DFT results

We ran PBEsol on the band of the symmetric C-H stretch of CH2 bonded to C and N (the lower in wavenumber of 2 such; one mode per cell) at the reacting site after the step Hf(NEtMe)4 → Hf(NEtMe)3* + NEtMe* on adsorbate-free Si(100) with tilted dimers in a p(2×2) arrangement (supercell cross-section 1.2 nm²) (remark: not checked against measurements; the product may have lower forms; rough, from few k-points) and found that its IIR per cell (in-plane, x + y) is 21 km/mol. We ran PBEsol on the band of the Si-H stretch of SiH3 bonded to O (the higher in wavenumber of 2 such; one mode per cell) at the reacting site before the step O-H* + O-SiH3* → (O)2SiH2* + H2 (earlier: SiH3(NiPr2) binds at O-H and loses NiPr2 as HNiPr2) on SiO2 (amorphous, surface OH: 4.1 nm⁻²) (supercell cross-section 1.5 nm²) (remark: not checked against measurements; one small patch, and a learned potential made the glass; rough, from few k-points) and found that its IIR per cell (in-plane, x + y) is 56 km/mol. We ran PBEsol on the band of the symmetric C-H stretch of CH3 bonded to Si (3 modes per cell) at the reacting site after the step O-H* + SiMe3(NMe2) → O-SiMe3* + HNMe2 on Al2O3 (amorphous, surface OH: 7.2 nm⁻²) (supercell cross-section 1.1 nm²) (remark: not checked against measurements; one small patch, and a learned potential made the glass; the product may have lower forms) and found that its infrared band strength per cell for out-of-plane polarisation is 4.2 km/mol. We ran rev-vdW-DF2 on the band of the antisymmetric C-H stretch of CH3 bonded to N (the 2nd highest in wavenumber of 3 such; one mode per cell) at the reacting site after the step O-H* + Hf(NEtMe)4 → O-Hf(NEtMe)3* + HNEtMe on fully passivated Ge(100)-2×1 with one OH on each dimer atom along one side of the row and one H on each along the other (supercell cross-section 1.3 nm²) (remark: not checked against measurements; the product may have lower forms) and found that its infrared band strength per cell for out-of-plane polarisation is 0.1 km/mol. We ran rev-vdW-DF2 on the band of the rock of NH2 bonded to Si (one mode per cell) at the reacting site before the step N-H* + SiH3(NiPr2) → N-SiH3* + HNiPr2 on β-Si3N4(0001) with 6.0 NH2 and 6.0 NH per nm² (1.5 nm² cell) (remark: not checked against measurements; less sure, as it couples to atoms that were held) and found that its infrared band strength per cell for out-of-plane polarisation is 0.1 km/mol. We ran rev-vdW-DF2 on the band of the bend of OH bonded to two Hf (the higher in wavenumber of 2 such; 2 modes per cell) at the reacting site before the step OH* + EtSH → SEt* + H2O on hydroxylated m-HfO2(-111) surface (OH coverage: 2.3 nm⁻² terminal, 2.3 nm⁻² bridging) (supercell cross-section 1.3 nm²) (remark: not checked against measurements) and found that its infrared band strength per cell for out-of-plane polarisation is 1.4 km/mol.